According to perturbation theory (r2SCAN), orthorhombic silicon diarsenide (temperature: 300, bands: hse06, carriers: holes, doping: 19) has an electronic permittivity, as AMSET was given it of 8.9.
According to DFT (PBEsol), a (11-20)-oriented rhombohedral cadmium gallate surface (space group R3m, no. 160) has an ionization potential of 6.1 eV.
According to r2SCAN+rVV10, Pb2Se11 (space group P21) has a shear modulus of 10 GPa and a Young's modulus of 27 GPa.
At the r2SCAN+rVV10 level, tetragonal SrPb₄Te₅ (space group I4/mmm, no. 139) shows a density of 7.41 g/cm³, an energy above competing phases of 7 meV/atom and a cohesive energy of 3.48 eV/atom.
According to r2SCAN meta-GGA, cubic Nb₆InSn (space group Pm-3, no. 200) has a shear modulus of 17 GPa and a Young's modulus of 49 GPa.
According to HSE06 hybrid DFT, orthorhombic CsSi₃As₃ (space group Pmn2₁, no. 31) has a calculated least direct gap of 1.30 eV.
At the r2SCAN+rVV10 level, cubic hafnium trifluoride (space group Pm-3m, no. 221) shows a volume of 18 Å³ per atom.
At the r2SCAN meta-GGA level, NbRuB (space group Pmma) shows a density of 9.33 g/cm³, an energy above competing phases of 9 meV/atom, a cohesive energy of 6.93 eV/atom and a states at Fermi level of 0.52 per eV per atom.